Computed values

| Formula | Symmetry | Functional | Remark | Formation energy per atom [eV per atom] |
|---|---|---|---|---|
| Cu$_4$Zn$_2$Al | No. 139 | mBEEF | doubtful: it includes the strain energy of another functional's geometry | -0.06 |
| ScZn$_2$Al | No. 123 | PET-OMat-S (machine-learned potential) | - | -0.34 |
| ZnLaPt | No. 129 | r²SCAN+SOC | - | -0.89 |
| ZrTiAg | No. 123 | PBEsol | - | -0.08 |
| BaCaLa$_2$O$_5$ | No. 71 | PBEsol | - | -3.07 |
| FeGa | No. 221 | PET-OMat-S (machine-learned potential) | - | -0.04 |
| CaFeBiHfO$_6$ | No. 146 | LDA | not the ground state; doubtful: it includes the strain energy of another functional's geometry | -2.47 |
| Hf$_3$MoC$_4$ | No. 65 | HSE06 | - | -0.75 |
| InGa$_2$Al$_2$As$_5$ | No. 44 | PBEsol | - | -0.33 |
| IrPt | No. 129 | PET-OMat-S (machine-learned potential) | - | 0.01 |
| WOBr$_2$I$_2$ | No. 12 | LDA | doubtful: it includes the strain energy of another functional's geometry | -1.14 |
| In$_2$Ga$_2$AsP$_3$ | No. 160 | r²SCAN | - | -0.26 |
| In$_2$AlN$_2$Sb | No. 156 | HSE06 | - | -0.13 |
| K$_3$Ta$_2$NbO$_9$ | No. 164 | MACE-MPA-0 (machine-learned potential) | - | -2.74 |
| IrSnSe$_4$ | No. 12 | r²SCAN+D3(BJ) | - | -0.39 |
| CaPt$_2$Sn | No. 123 | r²SCAN | - | -0.69 |